DFT results

## one V atom on a perfect, vacancy-free 1H-MoSe2 ML sheet (freestanding), at the transition state for passing through
r²SCAN+rVV10 results
remark: the top is a crossing of two electronic states
energy cost of deforming the sheet: 4.09 eV

## isolated Ti atom on free-standing monolayer h-BN with a 55-77 Stone-Wales defect, at the transition state for passing through
r²SCAN+rVV10 results
remark: the atom heals the defect
energy cost of deforming the sheet: 0.53 eV

## one Pd atom on free-standing pristine monolayer 1H-MoS2, at the transition state for passing through
r²SCAN+rVV10 results
remark: the top is a crossing of two electronic states
energy cost of deforming the sheet: 7.19 eV

## isolated K atom on substrate-free 1H-WSe2 single layer with a same-side Se vacancy pair on nearest-neighbour sites of the upper face, at the transition state for passing through
r²SCAN+rVV10 results
energy cost of deforming the sheet: 5.86 eV

## one Ag atom on free-standing graphene with a divacancy whose 4 rim atoms are replaced by N and O in turn, at the transition state for passing through
r²SCAN+rVV10 results
energy cost of deforming the sheet: 1.42 eV

## one Rh atom on a perfect, vacancy-free 1H-TaS2 ML sheet (freestanding), at the transition state for passing through
rev-vdW-DF2 results
energy cost of deforming the sheet: 3.81 eV

## single Ca atom on freestanding 1H-TaS2 monolayer with an S divacancy formed by removing the top and bottom S atoms of one column, at the transition state for passing through
rev-vdW-DF2 results
energy cost of deforming the sheet: 3.18 eV

## isolated Bi atom on free-standing monolayer h-BN with a four-atom hole (one N and its 3 neighbours) passivated by one H on each of its 6 rim atoms, at the transition state for passing through
r²SCAN+rVV10 results
energy cost of deforming the sheet: 1.45 eV